amorphous InGaZnO4 of low density (4.75 g/cm³), Zn atom (bonded to 4 O at 1.82 to 2.17 Å), defect-free, quenched sample 8 by r2SCAN with semicore states (remark: such values missed their lab check; a learned potential made the glass) -> ⁶⁷Zn NMR quadrupolar coupling parameter C_Q -36.2 MHz
a-SiO2 (4.1 OH/nm²), MoO2Cl2 adsorbed on a full inhibitor layer of butyl(dimethylamino)dimethylsilane (bound by SiMe2(nBu)(NMe2) + H* → SiC6H15* + C2H7N; 2.1 per nm²), less one molecule per cell,, 1.45 nm² cell, gas at 10 Pa by transition-state theory on optB88-vdW//r2SCAN+rVV10 (remark: not checked against measurements; one patch of a glass that a learned potential made; the slab has a lower form; with estimated vibrations) -> base-10 logarithm of the equilibrium fractional coverage of the intact adsorbate at 400 °C, without reactions -7.8
native oxide of tungsten, modeled as amorphous WO3 with 4.1 OH per nm², Mo(CO)6 adsorbed, 1.46 nm² cell, gas at 10 Pa by transition-state theory on HSE06-D3(BJ)//r2SCAN+rVV10 (remark: not checked against measurements; one patch of a glass that a learned potential made) -> base-10 logarithm of the equilibrium fractional coverage of the intact adsorbate at 250 °C, without reactions -6.0
pristine Si(001)(2×1), band of the twist of BH2 bonded to two Ge (one mode per cell) at the reacting site after the step BH3(g) → BH2* + H* (at the two atoms of one dimer (bare Ge and bare Ge)), 2.4 nm² cell by DFT (PBEsol) (remark: the product may have lower forms) -> ω_harm 635 cm⁻¹
the reaction Ru(cymene)(chd)* → Ru(cyclo[C(C(CH3)2)CHCHC(CH3)CHCH])(chd)* + H* on Ru(0001) precovered with 3.8 NH per nm², 1.59 nm² cell, chd: 1,3-cyclohexadiene, cymene: p-cymene by harmonic transition-state theory on r2SCAN+rVV10//rev-vdW-DF2 (remark: the same calculation in rev-vdW-DF2 missed its lab check on clean surfaces' barriers; the barrier may be too high, as the path starts above the reactants' lowest state; may be too fast, as any rise to the separated fragments isn't counted) -> log10(kf/s⁻¹) at 200 °C 11.2, log10(kf/s⁻¹) at 300 °C 11.6, log10(kf/s⁻¹) at 400 °C 11.8
the reaction CH3CHCH* → CH3CCH* + H* on W(110) by r2SCAN+rVV10//rev-vdW-DF2 (remark: not checked against measurements) -> ΔrE for separately adsorbed species -1.58 eV
zinc blende Ge0.5Si0.5 (No. 216), point defect Ba_{Si} by r2SCAN meta-GGA -> closest barium–germanium distance, charge state 0 2.85 Å, off-center distance of the Ba dopant, charge state 0 1.23 Å, closest barium–germanium distance, charge state -1 3.02 Å, off-center distance of the Ba dopant, charge state -1 1.24 Å, closest barium–germanium distance, charge state -2 3.06 Å, off-center distance of the Ba dopant, charge state -2 1.25 Å
the aqueous reaction H10N6Si4 (SMILES N1[SiH]2N[SiH]3N[SiH]1N[SiH](N2)N3) + H3PO4 → H13N6O4PSi4 (SMILES N[SiH]1N[SiH]2N[SiH](N1)N[SiH](OP(=O)(O)O)N2), undissociated molecules at 1 mol/L in pure water, no explicit solvent by ωB97M-V/C-PCM//B3LYP-D4 (remark: checked against only a few measurements) -> Gibbs free energy change for the reaction at 25 °C -121.2 kJ/mol
bare Cu(111), reaction pyrrole → NC4H4* + H* (by N-H scission), 0.88 nm² cell, gas at 10 Pa by transition-state theory on rev-vdW-DF2//r2SCAN+rVV10 (remark: this method missed its lab check on sticking probabilities; assumes that the H is carried off) -> log10 of the site-normalised net rate (s⁻¹) at 150 °C, parallel reactions not considered -4.4, log10 of the site-normalised net rate (s⁻¹) at 250 °C, parallel reactions not considered -3.4, log10 of the site-normalised net rate (s⁻¹) at 350 °C, parallel reactions not considered -2.7, log10 of the site-normalised net rate (s⁻¹) at 450 °C, parallel reactions not considered -2.2
bulk ZrF4 (C2/c), etch reaction ZrF4(s) + 2 Hacac(g) → ZrF2(acac)2(g) + 2 HF(g) by ωB97M-V//r2SCAN+rVV10 (remark: only r2SCAN+rVV10 has a lab check's verdict) -> overall reaction energy, normalised to the number of atoms removed 2.02 eV
the reaction MoCp2* + H* → Mo(Cp)* + CpH* on Si-terminated Mo3Si(110) by RPBE//rev-vdW-DF2 (remark: this method puts whole depositions too far uphill) -> ΔrE for separately adsorbed species -1.71 eV
fluorine-on-oxygen substitutional defect in amorphous indium-gallium-zinc oxide (In:Ga:Zn molar ratio of 3:2:1), at an O site originally bonded to Ga at 1.98 Å, Ga at 2.11 Å, In at 2.12 Å, In at 2.19 Å by HISS (remark: a learned potential made the glass; not checked against measurements; one site in one model; in a larger cell the conduction band may take its electrons) -> (1+/1-) charge transition level below the CBM -0.77 eV
reaction Rh(hfac)(CO)2(g) + 7/2 O3(g) → Rh(s) + 5/2 CF2O(g) + 1/2 CO2(g) + 4 CO(g) + 7/2 O2(g) + HF(g), hfac: hexafluoroacetylacetonate by CCSD(T) with measured sublimation enthalpies -> reaction enthalpy ΔH at T = 298 K -11.09 eV
surface reaction SiH2Cl* → SiH2* + Cl* on the Ni-terminated δ-Ni2Si(100) surface (axes b < a < c) by r2SCAN+rVV10//rev-vdW-DF2 (remark: not checked against measurements) -> ΔrE for separately adsorbed species 0.22 eV
gas-phase MoI4 + NH3 → MoH(NH2)I4 oxidative addition transition state, triplet path by ωB97X-D3(BJ) -> abs(ν_imag) 418 cm⁻¹, total Hirshfeld charge of the reactant 1 fragment -0.11 e, excess of spin-up over spin-down electrons on the first reactant's atoms 1.25
gaseous MoHCpCl(CO)(NO) by ωB97X-D3(BJ) -> dipole moment μ 5.06 D
amorphous In-Ga-Zn oxide (In:Ga:Zn = 1:3:2), Ga atom (with a share of the trapped electrons; neighbours O at 1.85, 1.85 and 1.86 Å; nearest metal In at 2.67 Å; 1.6 Å from the defect) at an O vacancy (charge 0; the missing O was bonded to 2 In, 1 Ga and 1 Zn; nearest metals In at 1.4 Å, Ga at 1.6 Å, In at 2.5 Å, Zn at 2.6 Å and Ga at 3.7 Å) by r2SCAN meta-GGA (remark: such values missed their lab check; a learned potential made the glass) -> C_Q (e²qQ/h) of ⁷¹Ga 8.9 MHz, quadrupolar asymmetry 0.43
free-standing (001) slab of polar orthorhombic (Pca21) Hf0.5Zr0.5O2 with 4 cation layers, polar axis c, Hf and Zr in alternate planes, 1×2 cell, with 1 × (O²⁻ added on the positive face and O²⁻ taken off on the negative face) per 53 Å² cell by r2SCAN+rVV10 (remark: not checked against measurements; it may have no barrier to the lower form; only metastable) -> interlayer spacing between cation layers 1 and 2 (numbered from the positively polarized surface) 2.487 Å, interlayer spacing between cation layers 2 and 3 (numbered from the positively polarized surface) 2.574 Å, interlayer spacing between cation layers 3 and 4 (numbered from the positively polarized surface) 2.461 Å
amorphous SiOCN with 11% H (modelled as Si40O40N18C10H14), reaction Si-O + H2O → Si-OH + H-O of one molecule with one Si-O bond, lowest found in a search over such bonds by rev-vdW-DF2 on r2SCAN+rVV10 geometries (remark: the same calculation in r2SCAN+rVV10 missed its lab check on reaction energies; the glass is a bond-switching model) -> ΔrE relative to the infinitely separated molecule and glass, negative if exoergic -0.85 eV
AlN(0001) with 75% NH2 and 25% NH3 on the top-layer Al sites, F atom (no bond to the surface; accepting 3 H bonds from N) of reacted XeF2 (split into Xe (with no bond to the surface), F (with no bond to the surface) and F (on Al)), coverage 1.00 per nm² by PBEsol ΔSCF on r2SCAN+rVV10 geometries (remark: not checked against measurements; the slab has an unscreened polarization field; other products may be lower) -> F 1s binding energy minus that of F bonded to Xe in gaseous XeF2 -5.11 eV
ZrO2:Y (Pca2₁, 6.25% cation-site substitution, 1.56% of O sites vacant for charge balance), (001) film at +2% biaxial strain, one quasi-random Zr30Y2O63 cell, single domain, axis 1 the long one and 3 along the polarization as counted from fluorite by r2SCAN meta-GGA (remark: not checked against measurements) -> out-of-plane d33,f of a substrate-clamped film -5.86 pm/V
formation of RuH(C6H6)(OH) from Ru(C6H6) and H2O by gas-phase oxidative addition by transition-state theory with Eckart tunneling on CCSD(T)//ωB97X-D3(BJ) (ωB97X-V for some structures) (remark: the same calculation in ωB97M-V missed its lab check on rates; needs a change of spin, so may be far slower; may be far slower at low pressure; its basis overbinds saddles with such heavy atoms, so the barrier is probably too low) -> log10 k_HPL (singlet pathway, T = 100 °C, k in cm³/molecule/s) -14.8, log10 k_HPL (singlet pathway, T = 200 °C, k in cm³/molecule/s) -14.5, log10 k_HPL (singlet pathway, T = 300 °C, k in cm³/molecule/s) -14.2, log10 k_HPL (singlet pathway, T = 400 °C, k in cm³/molecule/s) -14.0
3C-silicon carbide (No. 216), point defect Va_{Si}, net spin 1 μB at charge +1 and 0 μB at charge 0 by HSE06 hybrid DFT (remark: the same atoms are lower as another defect; may be a broken-symmetry spin state; the spin is unsure; such energies were too low in their lab check) -> vertical PL energy, conduction band electron captured by the defect at q = +1 1.90 eV, vertical valence-band-to-defect transition energy, initial charge +1 0.33 eV
Si–O bond scission by H3PO4(aq) in the SiF3-OB(OH)2 cluster model of borosilicate glass, 3 further explicit waters, etchant at 1 mol/L, associative path by LC-ωPBE-D3(BJ)/SMD//B3LYP-D4 (remark: this method missed its lab check; in ωB97M-V/SMD it lies below a neighboring minimum, so is no barrier from that side) -> G(TS1) − G(separated reactants) for Si–O formation at 25 °C 31.5 kJ/mol, Gibbs free energy of TS3 (H transfer) relative to the separated reactants at 25 °C 5.7 kJ/mol, ΔG‡ of TS4 (H transfer) measured from the separated reactants at 25 °C 18.1 kJ/mol, Gibbs energy of the fifth transition state relative to the separated reactants (Si-O breaks and H transfer, 25 °C) 24.7 kJ/mol
AuMg3 (No. 194), r2SCAN structure by PBEsol + Boltzmann transport with a constant mean free path (remark: the same calculation in r2SCAN missed its lab check) -> single-band carrier concentration at 295 K from the absolute value of the mean RH 2.67 ×10²² cm⁻³, ratio of Hall mobility to mean free path (in nm) at 295 K 1.63 cm²/Vs
the reaction RuCl(CO)3* → RuCl(CO)2* + CO* on Ru/Si-terminated CsCl-type RuSi(110) by harmonic transition-state theory on r2SCAN+rVV10//rev-vdW-DF2 (remark: the same calculation in rev-vdW-DF2 missed its lab check on barriers; the saddle has no imaginary mode on a rigid slab) -> log10(kf/s⁻¹) at 200 °C 10.0, log10(kf/s⁻¹) at 300 °C 10.5, log10(kf/s⁻¹) at 400 °C 10.9, lg(k_rev/s⁻¹) at 300 °C, site-normalised, unit coverages 5.7
formation of the TaHCl3⁺/H⁻ ion pair in electron collisions with free TaH2Cl3 molecules by r2SCAN-D4//ωB97X-D3(BJ) (remark: not checked against measurements) -> reaction threshold energy from thermochemistry at 0 K 9.20 eV
glassy HfSiO4, reaction Si-O + H2 → Si-H + H-O of one molecule with one Si-O bond, at one 1.62 Å bond picked as typical, with the attacked Si bonded to 4 O, and the leaving O to 2 Si at an angle of 133° to the bond, in the product by r2SCAN+rVV10 (remark: a learned potential made the glass; other bonds change too) -> attacked-Si Bader charge 3.12 e, leaving O Bader charge -1.45 e, net Bader charge on the reacting molecule's attacking H -0.65 e, Bader charge q(H) of the transferred atom 0.66 e
the gas-phase dissociative ionization e⁻ + AlH3(NHMe2) → AlH2(NHMe2) + H⁺ + 2 e⁻ by B2GP-PLYP-D3(BJ)//ωB97X-D3(BJ) (remark: not checked against measurements) -> reaction threshold energy from thermochemistry at 0 K 17.26 eV
A-type lanthanum(III) oxide, point defect Re_{La} by HSE06 hybrid DFT -> closest rhenium–oxygen distance, charge state -4 2.00 Å, off-center distance of the Re dopant, charge state -4 1.01 Å
aluminum-doped silicon (Fd-3m) with a substitutional dopant concentration of 9.2×10²⁰ cm⁻³ (1.85 at.%), periodic array of neutral dopants, at the undoped r2SCAN lattice, no spin-orbit coupling by LAK on r2SCAN geometries (remark: the same calculation in HSE06 missed its lab check) -> hole optical effective mass 0.405 m₀, bare plasma frequency ωp 1.77 eV
free pair of neutral indium and tantalum atoms, lowest electronic state found, spin-unrestricted by scalar-relativistic MP2 (remark: unlike r2SCAN's) -> net unpaired electron count at an internuclear distance of 1.8 Å 0.00, net unpaired electron count at an internuclear distance of 2 Å 0.00, net unpaired electron count at an internuclear distance of 2.2 Å 0.00